Simulation summary

Compound; Space group; System; Theory; Remark; Result
TaPt; P4/nmm; Ni substituting for Pt, 1 in 16; DFT-r2SCAN; -; "cell parameter a 3.333 angstrom; unit-cell edge length c 5.964 angstrom; average distance from the dopant site to its 14 nearest neighbors 2.928 angstrom; atomic volume change ΔΩ/Ω0 -0.820 %"
TaW2Mo; #44; -; DFT-r2SCAN; -; "cell parameter a 3.193 angstrom; length of lattice vector b 4.519 angstrom; unit-cell edge length c 9.021 angstrom; volumetric mass density 16.45 g/cc; mean nearest-neighbour (NN) spacing 2.745 angstrom; minimum nearest-neighbour distance 2.736 angstrom"
NiAl2O4; #141; Zn substitutional on Ni (ZnNi), 1 in 4; DFT-PBEsol; -; "cell parameter a 5.708 angstrom; unit-cell edge length c 8.079 angstrom; average distance from the dopant site to its 4 nearest neighbors 1.945 angstrom; atomic volume change ΔΩ/Ω0 0.224 %"
Ca2PtGe3; #191; Si substitutional on Ge (SiGe), 1 in 12; DFT-r2SCAN; -; "cell parameter a 8.433 angstrom; unit-cell edge length c 4.228 angstrom; average distance from the dopant site to its 3 nearest neighbors 2.377 angstrom; atomic volume change ΔΩ/Ω0 -0.465 %"
MgHg3S4; #215; -; DFT-r2SCAN; -; cell parameter a 5.858 angstrom
InGaAlSb3; #38; -; DFT-PBEsol; -; "cell parameter a 16.39 angstrom; length of lattice vector b 5.780 angstrom; unit-cell edge length c 6.127 angstrom; volumetric mass density 6.599 g/cc; mean nearest-neighbour (NN) spacing 2.894 angstrom; minimum nearest-neighbour distance 2.891 angstrom"
ilmenite-type ZnGeO3; -; Re substitutional on Zn (ReZn), 1 in 8; DFT-r2SCAN; -; "cell parameter a 4.972 angstrom; unit-cell edge length c 14.01 angstrom; average distance from the dopant site to its 3 nearest neighbors 2.117 angstrom; atomic volume change ΔΩ/Ω0 1.378 %"
AgCd2AlTe4; #121; Sb substitutional on Te (SbTe), 1 in 16; DFT-r2SCAN; -; "cell parameter a 6.436 angstrom; unit-cell edge length c 12.71 angstrom; average distance from the dopant site to its 4 nearest neighbors 2.734 angstrom; atomic volume change ΔΩ/Ω0 -0.153 %"
L12 Pd3Sn; Pm-3m; Ru substituting for Sn, 1 in 8; DFT-r2SCAN; -; "cell parameter a 3.993 angstrom; average distance from the dopant site to its 12 nearest neighbors 2.796 angstrom; atomic volume change ΔΩ/Ω0 -0.728 %"
Fe2MnSnN; #123; Ga substitutional on Sn (GaSn), 12.5% Ga; DFT-PBEsol; doubtful: the cells may be in different spin or electronic states, so their differences needn't come from the stated change; "cell parameter a 3.831 angstrom; unit-cell edge length c 3.762 angstrom; atomic volume change ΔΩ/Ω0 -2.076 %"
MgSc2CSn; #10; Zn substitutional on Mg (ZnMg), 1 in 6; DFT-r2SCAN; -; "cell parameter a 4.320 angstrom; length of lattice vector b 4.556 angstrom; unit-cell edge length c 4.555 angstrom; average distance from the dopant site to its 2 nearest neighbors 2.063 angstrom; atomic volume change ΔΩ/Ω0 -0.825 %"
Ge13Si; R3; P substituting for Ge (site 1 of 5), 7.69% P; DFT-r2SCAN; -; "cell parameter a 10.57 angstrom; unit-cell edge length c 9.832 angstrom; average distance from the dopant site to its 4 nearest neighbors 2.405 angstrom; atomic volume change ΔΩ/Ω0 0.212 %"
Ir3Ni; P-6m2; -; DFT-r2SCAN; -; "cell parameter a 2.705 angstrom; unit-cell edge length c 8.492 angstrom; volumetric mass density 19.60 g/cc; mean nearest-neighbour (NN) spacing 2.600 angstrom; minimum nearest-neighbour distance 2.565 angstrom"
VPt3; #194; -; DFT-r2SCAN; -; "cell parameter a 5.503 angstrom; unit-cell edge length c 4.491 angstrom; volumetric mass density 17.94 g/cc; mean nearest-neighbour (NN) spacing 2.716 angstrom; minimum nearest-neighbour distance 2.709 angstrom"
In3Al5P6Sb2; #8; -; DFT-r2SCAN; -; "cell parameter a 7.085 angstrom; length of lattice vector b 4.091 angstrom; unit-cell edge length c 27.11 angstrom"
YScCSe; #164; -; DFT-r2SCAN; -; "cell parameter a 3.644 angstrom; unit-cell edge length c 12.78 angstrom"
monoclinic As2Te3; -; Be substitutional on As (BeAs) (6-fold site), 8.33% Be; r²SCAN+rVV10; -; "cell parameter a 14.84 angstrom; length of lattice vector b 3.924 angstrom; unit-cell edge length c 10.01 angstrom; average distance from the dopant site to its 6 nearest neighbors 2.763 angstrom; atomic volume change ΔΩ/Ω0 -0.415 %"
NbRh4Al5; #123; Hf substitutional on Nb (HfNb), 1 in 4; DFT-r2SCAN; -; "cell parameter a 2.962 angstrom; unit-cell edge length c 15.93 angstrom; average distance from the dopant site to its 12 nearest neighbors 2.920 angstrom; atomic volume change ΔΩ/Ω0 0.595 %"
orthorhombic SiS2; #72; Bi substitutional on S (BiS), 1 in 32; HSE06+D3; -; "cell parameter a 5.556 angstrom; length of lattice vector b 10.27 angstrom; unit-cell edge length c 5.559 angstrom; average distance from the dopant site to its 2 nearest neighbors 2.633 angstrom; atomic volume change ΔΩ/Ω0 1.874 %"
Zr6PtIn; #200; -; DFT-r2SCAN; -; cell parameter a 5.533 angstrom
Nb3Al2C; P4132; W substituting for Nb, 1 in 12; DFT-r2SCAN; -; "cell parameter a 7.070 angstrom; average distance from the dopant site to its 2 nearest neighbors 2.163 angstrom; atomic volume change ΔΩ/Ω0 -0.905 %"
LaCuGa; #157; Pt substitutional on Cu (PtCu) (next to 3 Ga and 6 La), 1 in 18; DFT-r2SCAN; -; "cell parameter a 7.226 angstrom; unit-cell edge length c 4.160 angstrom; average distance from the dopant site to its 9 nearest neighbors 2.962 angstrom; atomic volume change ΔΩ/Ω0 0.583 %"
Sr2Au3CuGa4; #21; Sn substitutional on Ga (SnGa) (site 1 of 3), 1 in 12; DFT-r2SCAN; -; "cell parameter a 6.277 angstrom; length of lattice vector b 6.322 angstrom; unit-cell edge length c 10.61 angstrom; average distance from the dopant site to its 4 nearest neighbors 2.773 angstrom; atomic volume change ΔΩ/Ω0 1.301 %"
Hg2SnGeAs4; #82; Zn substitutional on Hg (ZnHg) (site 1 of 2), 1 in 8; DFT-PBEsol; -; "cell parameter a 6.003 angstrom; unit-cell edge length c 11.64 angstrom; average distance from the dopant site to its 4 nearest neighbors 2.477 angstrom; atomic volume change ΔΩ/Ω0 -1.485 %"
InBP2; #160; Ge substitutional on In (GeIn) (site 2 of 2), 1 in 8; DFT-r2SCAN; -; "cell parameter a 3.636 angstrom; unit-cell edge length c 37.66 angstrom; average distance from the dopant site to its 4 nearest neighbors 2.388 angstrom; atomic volume change ΔΩ/Ω0 -1.642 %"
Sc3PdO; #63; S substitutional on O (SO), 1 in 6; DFT-r2SCAN; -; "cell parameter a 3.372 angstrom; length of lattice vector b 11.54 angstrom; unit-cell edge length c 8.797 angstrom; average distance from the dopant site to its 6 nearest neighbors 2.470 angstrom; atomic volume change ΔΩ/Ω0 3.528 %"
CaO; -; Ge substitutional on O (GeO), 1 in 27; DFT-r2SCAN; -; "cell parameter a 4.850 angstrom; average distance from the dopant site to its 6 nearest neighbors 2.653 angstrom; atomic volume change ΔΩ/Ω0 3.514 %"
Sc5Rh2Au; #69; -; DFT-r2SCAN; -; "cell parameter a 10.02 angstrom; length of lattice vector b 10.02 angstrom; unit-cell edge length c 12.62 angstrom"
IrRhCo2; #119; -; DFT-r2SCAN; -; "cell parameter a 3.693 angstrom; unit-cell edge length c 7.385 angstrom"
ScInS2; #166; Pb substitutional on In (PbIn), 1 in 7; DFT-r2SCAN; doubtful: the cells may differ in a second way, such as a distortion that only some of them made, so their differences needn't come from the stated change; "cell parameter a 3.726 angstrom; unit-cell edge length c 23.37 angstrom; average distance from the dopant site to its 6 nearest neighbors 3.246 angstrom; atomic volume change ΔΩ/Ω0 3.094 %"
CaNiPN; -; (100) film, about 7 Å thick (on the ordered crystal's own axes); DFT-PBEsol; -; "cell parameter a 3.620 angstrom; length of lattice vector b 8.080 angstrom; mean nearest-neighbour (NN) spacing 1.937 angstrom; z_max − z_min of the atomic positions 5.566 angstrom"
TiAgZnIn; #99; Cd substitutional on In (CdIn), 1 in 8; DFT-r2SCAN; -; "cell parameter a 2.990 angstrom; unit-cell edge length c 7.732 angstrom; average distance from the dopant site to its 12 nearest neighbors 2.994 angstrom; atomic volume change ΔΩ/Ω0 -0.264 %"